First-principles data

## hydroxylated monoclinic HfO2(-111), with 2.3 terminal OH and 2.3 bridging OH per nm², Si atom (bonded to 2 H and N, and to 2 O of the surface) of intact adsorbed SiH3(NMe2), coverage 0.76 per nm²
r2SCAN ΔSCF on r2SCAN+rVV10 geometries results
remark: not checked against measurements
core-level Si 2p3/2 binding-energy shift (relative to Si bonded to 3 H and N in gaseous SiH3(NMe2)): -0.48 eV
initial-state part of the Si 2p3/2 shift (relative to Si bonded to 3 H and N in gaseous SiH3(NMe2)): 1.25 eV
final-state (screening) part of the Si 2p3/2 shift (relative to Si bonded to 3 H and N in gaseous SiH3(NMe2)): -1.73 eV

## Ru(0001)-(2×2) with 0.25 ML of O in hcp sites, Si atom (in C8H20N2Si; bonded to 2 N, and to O and 2 Ru of the surface) of reacted SiH2(NEt2)2 (split into C8H20N2Si (on O and Ru) and 2 × H (on Ru)), coverage 0.57 per nm²
PBEsol ΔSCF on r2SCAN+rVV10 geometries results
remark: not checked against measurements; other products may be lower
core-level Si 2p3/2 binding-energy shift (relative to Si bonded to 2 H and 2 N in gaseous SiH2(NEt2)2, after adding the adsorbate-free surface's work function): -0.03 eV

## hydroxylated (0001) slab of wurtzite ZnO (bridging OH: 5.6 nm⁻²), Si atom (bonded to 2 N and 2 C, and to O of the surface) of intact adsorbed SiMe2(NMe2)2, coverage 0.92 per nm²
HSE06 ΔSCF on r2SCAN+rVV10 geometries results
remark: not checked against measurements; the slab has an unscreened polarization field; a bond of the surface opens
Si 2p3/2 core-level shift (CLS) referenced to Si with 2 N and 2 C bonded neighbours in an isolated SiMe2(NMe2)2 molecule: -1.37 eV

## Si0.5Ge0.5(100) surface with OH bound to the Si atom and H to the Ge atom of each dimer, on alternating sides of the row, Si atom (in SiH3; bonded to 3 H, and to O of the surface) of reacted Si2H6 (split into SiH3 (on Si) and H4OSi (with OH from the slab, with no bond to the surface)), coverage 0.82 per nm²
r2SCAN ΔSCF on r2SCAN+rVV10 geometries results
remark: not checked against measurements; one random arrangement of the alloy; other products may be lower
Si 2p3/2 XPS chemical shift referenced to the Si atom bonded to Si and 3 H in the free Si2H6 molecule: -0.05 eV
initial-state Si 2p3/2 binding energy shift with respect to Si bound to 3 H and another Si in gaseous Si2H6: 0.57 eV
Si 2p3/2 final-state shift vs. Si with 3 H and one Si as nearest neighbors in Si2H6 vapor: -0.62 eV

## bare α-Al2O3(0001), Si atom (in C2H6ClSi; bonded to 2 C and Cl, and to O of the surface) of reacted SiMe2Cl2 (split into C2H6ClSi (on O) and Cl (on Al)), coverage 0.73 per nm²
HSE06 ΔSCF on r2SCAN+rVV10 geometries results
remark: not checked against measurements; other products may be lower
core-level Si 2p3/2 binding-energy shift (relative to Si bonded to 2 C and 2 Cl in gaseous SiMe2Cl2): -1.25 eV

## Ir(111) surface with a 1/4 ML (2×2) oxygen overlayer in fcc hollow sites, Si atom (bonded to F and 3 C) of intact adsorbed SiMe3F, coverage 0.98 per nm²
RPBE ΔSCF on r2SCAN+rVV10 geometries results
remark: not checked against measurements; the hole is probably overscreened in this small cell
core-level Si 2p3/2 binding-energy shift (relative to Si bonded to F and 3 C in gaseous SiMe3F, after adding the adsorbate-free surface's work function): -0.38 eV

## AlN(0001) slab with a mixed top termination of 75% Al–OH and 25% Al–H2O, Si atom (in ClH2Si; bonded to 2 H and Cl, and to O of the surface) of reacted SiH2Cl2 (split into ClH2Si (on O) and Cl (with no bond to the surface)), coverage 1.00 per nm²
HSE06 ΔSCF on r2SCAN+rVV10 geometries results
remark: not checked against measurements; the slab has an unscreened polarization field; the surface is metastable, as it has a lower form; other products may be lower
Si 2p3/2 binding energy shift with respect to Si bound to 2 H and 2 Cl atoms in gaseous SiH2Cl2: -2.46 eV